r2SCAN meta-GGA gives monoclinic TiBN2 in C2 a magnetization M of 0.0 μB/atom.
r2SCAN meta-GGA gives tetragonal CoTh in I41/amd a magnetization M of 0.0 μB/atom.
r2SCAN+U+rVV10 predicts that monoclinic FeSeF7 in C2 has a magnetization M of 0.0 μB/atom.
r2SCAN+rVV10 predicts that rhombohedral K7P3 in R-3m has a magnetization M of 0.0 μB/atom.
r2SCAN+U gives Co4Fe8V3O18(PO4)3 in C2 a magnetization M of 0.0 μB/atom.
r2SCAN meta-GGA predicts that monoclinic Mn2VLa in P21/c has a magnetization M of 0.0 μB/atom.
r2SCAN+rVV10 predicts that triclinic GeTa2Te6 in P-1 has a magnetization M of 0.0 μB/atom.
r2SCAN meta-GGA predicts that rhombohedral ZrAl2NiN4 in R3m (remark: the magnetic order is undecided) has a magnetization M of 0.2 μB/atom.